Simulation summary

formula & space group & method & result \\
\hline
triclinic H$_2$Te$_2$S$_4$ & No. 1 & r2SCAN+rVV10 & nearest neighbours (H–S) 1.36 Å; nearest neighbours (Te–S) 2.34 Å \\
monoclinic Y$_2$NiPdO$_6$ & No. 14 & r2SCAN+U & nearest neighbours (Pd–O) 2.00 Å; nearest neighbours (Ni–O) 2.02 Å; nearest neighbours (Y–O) 2.23 Å \\
La3HfAs4 & Cmmm & r2SCAN+rVV10 & nearest neighbours (Hf–As) 2.80 Å; nearest neighbours (La–As) 2.98 Å \\
hexagonal ZrCo$_5$ & No. 191 & r2SCAN & nearest neighbours (Co–Co) 2.38 Å; nearest neighbours (Zr–Co) 2.75 Å \\
monoclinic Sr$_2$AcUS$_6$ & No. 14 & r2SCAN+rVV10 & nearest neighbours (U–S) 2.59 Å; nearest neighbours (Ac–S) 2.92 Å; nearest neighbours (Sr–S) 2.98 Å \\
monoclinic BaMg$_9$Au$_3$ & No. 12 & r2SCAN & nearest neighbours (Mg–Au) 2.81 Å; nearest neighbours (Au–Au) 2.82 Å; nearest neighbours (Ba–Mg) 3.54 Å \\
trigonal SrMgCdBr$_6$ & No. 163 & r2SCAN+rVV10 & nearest neighbours (Mg–Br) 2.67 Å; nearest neighbours (Cd–Br) 2.77 Å; nearest neighbours (Sr–Br) 3.05 Å \\
monoclinic La$_4$SnAs$_2$Se & No. 10 & r2SCAN+rVV10 & nearest neighbours (La–As) 3.07 Å; nearest neighbours (La–Se) 3.15 Å; nearest neighbours (La–Sn) 3.18 Å \\
trigonal KNaTiBr$_6$ & No. 149 & r2SCAN+rVV10 & nearest neighbours (Ti–Br) 2.52 Å; nearest neighbours (Na–Br) 2.89 Å; nearest neighbours (K–Br) 3.22 Å \\
orthorhombic Y$_3$Pd$_5$Si & No. 74 & r2SCAN & nearest neighbours (Pd–Si) 2.42 Å; nearest neighbours (Y–Pd) 2.87 Å \\
Mn2FeTaO6 & R3 & r2SCAN+U & nearest neighbours (Ta–O) 1.93 Å; nearest neighbours (Fe–O) 1.96 Å; nearest neighbours (Mn–O) 2.08 Å \\
cubic Li$_3$(NH$_3$)$_{12}$AsSe$_4$ & No. 217 & r2SCAN+rVV10 & nearest neighbours (N–H) 1.02 Å; nearest neighbours (Li–N) 2.09 Å; nearest neighbours (As–Se) 2.32 Å \\
orthorhombic Ti$_2$TaSb & No. 40 & r2SCAN & nearest neighbours (Ti–Ta) 2.60 Å; nearest neighbours (Ti–Ti) 2.61 Å; nearest neighbours (Ti–Sb) 2.90 Å \\
monoclinic Ca$_3$InSn$_3$ & No. 12 & r2SCAN & nearest neighbours (Sn–Sn) 2.93 Å; nearest neighbours (In–Sn) 2.94 Å; nearest neighbours (Ca–Sn) 3.28 Å \\
LiSc3Pa3S8 & R-3m & r2SCAN & nearest neighbours (Sc–S) 2.59 Å; nearest neighbours (Li–S) 2.64 Å; nearest neighbours (Pa–S) 2.76 Å \\
Ag2NiMn2S6 & C2/m & r2SCAN & nearest neighbours (Mn–S) 2.30 Å; nearest neighbours (Ag–S) 2.37 Å; nearest neighbours (Ni–S) 2.37 Å \\